DFT results

r²SCAN gives Zr3Fe8Zn (R3m) (no spin) an electronic density of states near the Fermi level (within about 0.4 eV) of 1.524 states/eV per atom.
mBEEF gives Zr$_{3}$Co$_{4}$Ge$_{2}$Si$_{2}$ (Immm, No. 71) an electronic density of states near the Fermi level (within about 0.4 eV) of 0.607 states/eV per atom.
MS-B86bl predicts that Ru$_{4}$Fe$_{2}$NiAl$_{7}$ (C2/m, No. 12) has an electronic density of states near the Fermi level (within about 0.4 eV) of 0.428 states/eV per atom, a DOS spin polarization near E$_{F}$ of -44.33 % and a largest local spin magnetic moment μ$_{spin}$ of 1.552 μ_B.
rVV10 predicts that Sn$_{4}$SSe$_{6}$Te (P3m1, No. 156) (+4.5% [11$\bar{2}$0] uniaxial strain) has an electronic density of states near the Fermi level (within about 0.4 eV) of 0.292 states/eV per atom, a strain energy per atom of 9.881 meV/atom and a σ (uniaxial, tension positive) of 2.403 GPa.
vdW-DF-C09 gives Ti$_{2}$NbNi$_{3}$Cu$_{3}$Al$_{3}$ (Imm2, No. 44) an electronic density of states near the Fermi level (within about 0.4 eV) of 0.386 states/eV per atom.
GGA-PBEsol predicts that PdCuIn (P$\bar{6}$m2, No. 187) has an electronic density of states near the Fermi level (within about 0.4 eV) of 0.334 states/eV per atom.
GGA-PBEsol predicts that YbNi2O4 (C2/m) has an electronic density of states near the Fermi level (within about 0.4 eV) of 0.835 states/eV per atom.
GGA-PBEsol predicts that V2PdAuS4 (P312) has an electronic density of states near the Fermi level (within about 0.4 eV) of 0.430 states/eV per atom.
GGA-PBEsol gives NbMoO$_{5}$ (Pmma, No. 51) (lattice fixed to that of IrMoO$_{5}$) an electronic density of states near the Fermi level (within about 0.4 eV) of 0.267 states/eV per atom.
r²SCAN gives Gd$_{2}$Mn$_{2}$O$_{7}$ (C2/m, No. 12) an electronic density of states near the Fermi level (within about 0.4 eV) of 0.210 states/eV per atom, a DOS spin polarization near E$_{F}$ of 100 % and a largest local spin magnetic moment μ$_{spin}$ of 6.781 μ_B.
LDA predicts that Ni$_{3}$GeSi$_{2}$ (Pmm2, No. 25) (shear strain of +6.75% between the [001] and [100] directions) has an electronic density of states near the Fermi level (within about 0.4 eV) of 0.307 states/eV per atom, a strain energy per atom of 18.55 meV/atom and a σ$_{shear}$ of 7.533 GPa.
r2SCAN+rVV10 predicts that NiVO$_{4}$ (C2/m, No. 12) has an electronic density of states near the Fermi level (within about 0.4 eV) of 0.197 states/eV per atom, a DOS spin polarization near E$_{F}$ of 94.48 % and a largest local spin magnetic moment μ$_{spin}$ of 0.922 μ_B.